Simulation summary

compound; symmetry; case; functional; D(E) averaged from about 0.4 eV below to about 0.4 eV above EF [states/eV per atom]
tetragonal AlCu2AuS4; I-42m, tetragonal; Zn-for-Al substitution, on 1 of 4 sublattice sites; AM05; 0.605
tetragonal Ga6ZrMg; P4/mmm, tetragonal; -; DFT-LDA; 0.379
TaW3S5Se3; Pm; -; optB88-vdW; 0.239
orthorhombic Ti3GeN; Cmcm, orthorhombic; -; r2SCAN meta-GGA; 0.518
tetragonal AgPt3La2Si4; P-4m2, tetragonal; -; rVV10; 0.458
Y5Ru2Ga; Fmmm; Cd substituting for Ga, 1 in 4; DFT-LDA; 0.789
hexagonal CuRhMg2Ba4; P-6m2, hexagonal; neutral Rh on the Mg site (next to 3 Rh), cell size N_atoms = 32; WC; 0.739
hexagonal InZr4MgC2; P-6m2, hexagonal; neutral Mg vacancy, cell size N_atoms = 32; HSE06 hybrid DFT; 0.370